Relaxed structures from a DFT study of CH3N adsorbed on Al-terminated Ni2Al3(10-11)

They can include metastable forms and reference structures, such as a clean host or a free molecule. Learned potentials proposed many of the starting structures, and made any amorphous part.

A slab (Al60CH3NNi30), relaxed in rev-vdW-DF2 with the first 50 atoms held:
95
Lattice="11.7163 0 0 -5.5533 10.3166 0 0 0 25" pbc="T T F"
Al 5.361 1.13 6
Al 1.908 3.193 6
Al -1.546 5.256 6
Al 6.716 7.32 6
Al 3.262 9.383 6
Al 2.685 0.572 6.107
Al 8.154 1.882 6.054
Al -0.769 2.635 6.107
Al 4.7 3.946 6.054
Al 7.493 4.698 6.107
Al 1.246 6.009 6.054
Al 4.039 6.762 6.107
Al -2.208 8.072 6.054
Al 0.585 8.825 6.107
Al 6.055 10.136 6.054
Ni 9.837 0.777 7.418
Ni 6.383 2.841 7.418
Ni 2.929 4.904 7.418
Ni -0.524 6.967 7.418
Ni -3.978 9.031 7.418
Ni 7.162 0.221 7.528
Ni 3.708 2.284 7.528
Ni 0.254 4.348 7.528
Ni -3.2 6.411 7.528
Ni 5.063 8.474 7.528
Al 2.598 0.427 8.839
Al -0.856 2.49 8.839
Al 7.407 4.553 8.839
Al 3.953 6.617 8.839
Al 0.499 8.68 8.839
Al 5.391 1.179 8.892
Al 8.184 1.932 8.946
Al 1.937 3.243 8.892
Al 4.73 3.995 8.946
Al -1.517 5.306 8.892
Al 1.276 6.059 8.946
Al 6.746 7.369 8.892
Al -2.178 8.122 8.946
Al 3.292 9.433 8.892
Al 6.085 10.185 8.946
Ni 7.074 0.074 10.257
Ni 3.62 2.138 10.257
Ni 0.166 4.201 10.257
Ni -3.287 6.264 10.257
Ni 4.975 8.328 10.257
Ni 0.945 1.582 10.366
Ni 9.207 3.645 10.366
Ni 5.753 5.708 10.366
Ni 2.299 7.771 10.366
Ni -1.155 9.835 10.366
Al 8.105 1.797 11.645
Al 4.649 3.858 11.641
Al 1.194 5.926 11.64
Al -2.258 7.988 11.645
Al 6.006 10.051 11.641
Al 2.616 0.447 11.715
Al -0.85 2.512 11.713
Al 7.426 4.576 11.72
Al 3.963 6.636 11.702
Al 0.512 8.708 11.722
Al 5.415 1.219 11.766
Al 1.957 3.281 11.767
Al -1.492 5.345 11.767
Al 6.762 7.414 11.767
Al 3.325 9.47 11.762
Ni 0.841 1.41 13.195
Ni 9.086 3.465 13.209
Ni 5.637 5.523 13.187
Ni 2.192 7.58 13.204
Ni -1.256 9.647 13.201
Ni 9.888 0.856 13.27
Ni 6.44 2.913 13.268
Ni 2.964 4.962 13.274
Ni -0.489 7.053 13.274
Ni -3.93 9.113 13.259
Al 8.015 1.613 14.446
Al 4.548 3.66 14.426
Al 1.053 5.716 14.419
Al 4.052 6.776 14.416
Al -2.38 7.835 14.45
Al 3.27 9.351 14.445
Al 5.917 9.897 14.408
Al 2.728 0.617 14.484
Al 5.376 1.088 14.47
Al -0.737 2.714 14.475
Al 1.899 3.156 14.492
Al 7.486 4.751 14.51
Al -1.604 5.258 14.473
Al 6.689 7.308 14.452
Al 0.632 8.857 14.508
N 5.033 8.287 15.306
C 5.056 8.321 16.808
H 5.02 7.303 17.229
H 5.98 8.799 17.178
H 4.198 8.886 17.209

A slab (Al60CH3NNi30), relaxed in rev-vdW-DF2 with the first 50 atoms held:
95
Lattice="11.7163 0 0 -5.5533 10.3166 0 0 0 25" pbc="T T F"
Al 5.361 1.13 6
Al 1.908 3.193 6
Al -1.546 5.256 6
Al 6.716 7.32 6
Al 3.262 9.383 6
Al 2.685 0.572 6.107
Al 8.154 1.882 6.054
Al -0.769 2.635 6.107
Al 4.7 3.946 6.054
Al 7.493 4.698 6.107
Al 1.246 6.009 6.054
Al 4.039 6.762 6.107
Al -2.208 8.072 6.054
Al 0.585 8.825 6.107
Al 6.055 10.136 6.054
Ni 9.837 0.777 7.418
Ni 6.383 2.841 7.418
Ni 2.929 4.904 7.418
Ni -0.524 6.967 7.418
Ni -3.978 9.031 7.418
Ni 7.162 0.221 7.528
Ni 3.708 2.284 7.528
Ni 0.254 4.348 7.528
Ni -3.2 6.411 7.528
Ni 5.063 8.474 7.528
Al 2.598 0.427 8.839
Al -0.856 2.49 8.839
Al 7.407 4.553 8.839
Al 3.953 6.617 8.839
Al 0.499 8.68 8.839
Al 5.391 1.179 8.892
Al 8.184 1.932 8.946
Al 1.937 3.243 8.892
Al 4.73 3.995 8.946
Al -1.517 5.306 8.892
Al 1.276 6.059 8.946
Al 6.746 7.369 8.892
Al -2.178 8.122 8.946
Al 3.292 9.433 8.892
Al 6.085 10.185 8.946
Ni 7.074 0.074 10.257
Ni 3.62 2.138 10.257
Ni 0.166 4.201 10.257
Ni -3.287 6.264 10.257
Ni 4.975 8.328 10.257
Ni 0.945 1.582 10.366
Ni 9.207 3.645 10.366
Ni 5.753 5.708 10.366
Ni 2.299 7.771 10.366
Ni -1.155 9.835 10.366
Al 8.122 1.8 11.643
Al 1.183 5.932 11.637
Al -2.256 8 11.643
Al 5.996 10.045 11.65
Al 5.449 1.218 11.74
Al -0.851 2.517 11.707
Al 1.955 3.295 11.736
Al 4.645 3.845 11.67
Al 7.417 4.556 11.71
Al 3.973 6.654 11.722
Al 6.775 7.409 11.745
Al 0.498 8.69 11.704
Al 2.64 0.48 11.759
Al -1.504 5.349 11.789
Al 3.294 9.473 11.8
Ni 0.846 1.416 13.132
Ni 5.654 5.561 13.146
Ni 9.893 0.869 13.245
Ni 2.978 4.973 13.225
Ni 2.183 7.579 13.18
Ni -3.962 9.095 13.24
Ni 6.416 2.929 13.309
Ni 9.085 3.441 13.257
Ni -0.472 7.057 13.312
Ni -1.284 9.648 13.258
Al 4.987 1.327 14.361
Al 7.907 1.486 14.372
Al 2.068 3.07 14.405
Al 1.096 5.678 14.408
Al 6.587 7.368 14.443
Al -2.441 7.737 14.408
Al 0.677 9.003 14.388
Al -0.671 2.695 14.457
Al 4.634 3.908 14.54
Al 7.538 4.837 14.455
Al -1.538 5.213 14.508
Al 3.997 6.721 14.538
Al 3.411 9.267 14.503
Al 5.947 10.009 14.486
Al 2.559 0.465 14.616
N 1.909 10.16 15.375
C 1.806 10.275 16.853
H 6.463 0.53 17.15
H 8.243 0.471 17.272
H 1.746 9.281 17.326

A slab (Al60CH3NNi30), relaxed in rev-vdW-DF2 with the first 50 atoms held:
95
Lattice="11.7163 0 0 -5.5533 10.3166 0 0 0 25" pbc="T T F"
Al 5.361 1.13 6
Al 1.908 3.193 6
Al -1.546 5.256 6
Al 6.716 7.32 6
Al 3.262 9.383 6
Al 2.685 0.572 6.107
Al 8.154 1.882 6.054
Al -0.769 2.635 6.107
Al 4.7 3.946 6.054
Al 7.493 4.698 6.107
Al 1.246 6.009 6.054
Al 4.039 6.762 6.107
Al -2.208 8.072 6.054
Al 0.585 8.825 6.107
Al 6.055 10.136 6.054
Ni 9.837 0.777 7.418
Ni 6.383 2.841 7.418
Ni 2.929 4.904 7.418
Ni -0.524 6.967 7.418
Ni -3.978 9.031 7.418
Ni 7.162 0.221 7.528
Ni 3.708 2.284 7.528
Ni 0.254 4.348 7.528
Ni -3.2 6.411 7.528
Ni 5.063 8.474 7.528
Al 2.598 0.427 8.839
Al -0.856 2.49 8.839
Al 7.407 4.553 8.839
Al 3.953 6.617 8.839
Al 0.499 8.68 8.839
Al 5.391 1.179 8.892
Al 8.184 1.932 8.946
Al 1.937 3.243 8.892
Al 4.73 3.995 8.946
Al -1.517 5.306 8.892
Al 1.276 6.059 8.946
Al 6.746 7.369 8.892
Al -2.178 8.122 8.946
Al 3.292 9.433 8.892
Al 6.085 10.185 8.946
Ni 7.074 0.074 10.257
Ni 3.62 2.138 10.257
Ni 0.166 4.201 10.257
Ni -3.287 6.264 10.257
Ni 4.975 8.328 10.257
Ni 0.945 1.582 10.366
Ni 9.207 3.645 10.366
Ni 5.753 5.708 10.366
Ni 2.299 7.771 10.366
Ni -1.155 9.835 10.366
Al 4.644 3.878 11.643
Al 1.195 5.914 11.649
Al -2.248 7.995 11.643
Al 6.017 10.043 11.637
Al 2.608 0.431 11.704
Al 5.398 1.248 11.741
Al 8.092 1.786 11.669
Al -0.833 2.525 11.721
Al 7.404 4.563 11.71
Al -1.496 5.351 11.745
Al 3.974 6.633 11.707
Al 3.329 9.474 11.736
Al 1.971 3.264 11.8
Al 6.778 7.401 11.788
Al 0.525 8.742 11.759
Ni 9.124 3.488 13.147
Ni 2.202 7.606 13.13
Ni 9.876 0.852 13.223
Ni 0.831 1.388 13.178
Ni 2.984 4.996 13.243
Ni -0.475 7.013 13.24
Ni 6.444 2.912 13.309
Ni 5.632 5.505 13.256
Ni -3.924 9.119 13.311
Ni -1.259 9.633 13.259
Al 2.798 0.74 14.388
Al 5.711 0.895 14.363
Al 4.468 3.541 14.373
Al -1.441 5.165 14.444
Al -2.393 7.707 14.408
Al 3.082 9.463 14.405
Al 5.837 9.849 14.409
Al 8.152 1.803 14.536
Al -0.785 2.576 14.537
Al 1.732 3.272 14.506
Al 7.594 4.805 14.455
Al 1.187 5.856 14.485
Al 4.045 6.873 14.458
Al 6.672 7.308 14.508
Al 0.553 8.664 14.613
N 3.229 2.374 15.374
C 3.38 2.335 16.852
H 4.305 1.809 17.149
H 2.529 1.816 17.325
H 3.42 3.355 17.275

A slab (Al60CH3NNi30), relaxed in rev-vdW-DF2 with the first 50 atoms held:
95
Lattice="11.7163 0 0 -5.5533 10.3166 0 0 0 25" pbc="T T F"
Al 5.361 1.13 6
Al 1.908 3.193 6
Al -1.546 5.256 6
Al 6.716 7.32 6
Al 3.262 9.383 6
Al 2.685 0.572 6.107
Al 8.154 1.882 6.054
Al -0.769 2.635 6.107
Al 4.7 3.946 6.054
Al 7.493 4.698 6.107
Al 1.246 6.009 6.054
Al 4.039 6.762 6.107
Al -2.208 8.072 6.054
Al 0.585 8.825 6.107
Al 6.055 10.136 6.054
Ni 9.837 0.777 7.418
Ni 6.383 2.841 7.418
Ni 2.929 4.904 7.418
Ni -0.524 6.967 7.418
Ni -3.978 9.031 7.418
Ni 7.162 0.221 7.528
Ni 3.708 2.284 7.528
Ni 0.254 4.348 7.528
Ni -3.2 6.411 7.528
Ni 5.063 8.474 7.528
Al 2.598 0.427 8.839
Al -0.856 2.49 8.839
Al 7.407 4.553 8.839
Al 3.953 6.617 8.839
Al 0.499 8.68 8.839
Al 5.391 1.179 8.892
Al 8.184 1.932 8.946
Al 1.937 3.243 8.892
Al 4.73 3.995 8.946
Al -1.517 5.306 8.892
Al 1.276 6.059 8.946
Al 6.746 7.369 8.892
Al -2.178 8.122 8.946
Al 3.292 9.433 8.892
Al 6.085 10.185 8.946
Ni 7.074 0.074 10.257
Ni 3.62 2.138 10.257
Ni 0.166 4.201 10.257
Ni -3.287 6.264 10.257
Ni 4.975 8.328 10.257
Ni 0.945 1.582 10.366
Ni 9.207 3.645 10.366
Ni 5.753 5.708 10.366
Ni 2.299 7.771 10.366
Ni -1.155 9.835 10.366
Al 8.09 1.806 11.637
Al 4.652 3.873 11.643
Al 1.188 5.919 11.649
Al -2.241 7.991 11.643
Al 2.608 0.429 11.71
Al -0.836 2.527 11.721
Al 1.967 3.282 11.745
Al 7.405 4.564 11.704
Al 6.803 7.408 11.74
Al 0.504 8.707 11.707
Al 3.31 9.485 11.736
Al 6 10.035 11.669
Al 5.404 1.223 11.788
Al -1.514 5.346 11.8
Al 3.996 6.67 11.761
Ni 0.846 1.435 13.146
Ni 2.2 7.607 13.131
Ni 9.885 0.848 13.224
Ni 9.091 3.453 13.179
Ni 2.946 4.969 13.241
Ni -0.469 7.059 13.244
Ni 6.436 2.929 13.311
Ni 5.625 5.52 13.26
Ni -3.945 9.118 13.31
Ni -1.276 9.632 13.256
Al 8.004 1.552 14.409
Al 1.777 3.242 14.444
Al 4.467 3.608 14.407
Al 7.585 4.874 14.388
Al 6.337 7.52 14.359
Al -2.454 7.676 14.373
Al 3.422 9.26 14.404
Al 2.731 0.711 14.455
Al 5.37 1.086 14.508
Al -0.813 2.595 14.538
Al -1.397 5.141 14.504
Al 1.138 5.883 14.486
Al 0.682 8.884 14.458
Al 5.987 10.1 14.538
Al 3.91 6.655 14.616
N -2.9 6.032 15.374
C -2.999 6.146 16.852
H 7.818 6.711 17.155
H 8.667 5.151 17.326
H -2.118 6.663 17.271
